{"formula": "ScZrF7", "sg": "P-421m", "case": "element: F, temperature: 800, vacancies: 0", "xc": "PET-MAD, by classical dynamics", "remark": "from simulated cells that differ widely", "log10 of F's tracer diffusion coefficient (or its upper limit) at 800 K in the perfect crystal, in dynamics under a universal potential [cm²/s]": -5.81, "log10 of F's ionic conductivity (or its upper limit) at 800 K in the perfect crystal, in dynamics under a universal potential [S/cm]": -1.03, "activation energy of F's diffusion in the perfect crystal, in dynamics under a universal potential [eV]": 0.28}
{"formula": "BaPaF7", "sg": "P21/m", "case": "element: F, temperature: 800, vacancies: 0", "xc": "PET-MAD, by classical dynamics", "log10 of F's tracer diffusion coefficient (or its upper limit) at 800 K in the perfect crystal, in dynamics under a universal potential [cm²/s]": -5.19, "log10 of F's ionic conductivity (or its upper limit) at 800 K in the perfect crystal, in dynamics under a universal potential [S/cm]": -0.44, "activation energy of F's diffusion in the perfect crystal, in dynamics under a universal potential [eV]": 0.17}
{"formula": "Pb2HgF6", "sg": "Immm", "case": "element: F, temperature: 800, vacancies: 0", "xc": "PET-MAD, by classical dynamics", "log10 of F's tracer diffusion coefficient (or its upper limit) at 800 K in the perfect crystal, in dynamics under a universal potential [cm²/s]": -4.76, "log10 of F's ionic conductivity (or its upper limit) at 800 K in the perfect crystal, in dynamics under a universal potential [S/cm]": 0.46, "activation energy of F's diffusion in the perfect crystal, in dynamics under a universal potential [eV]": 0.26}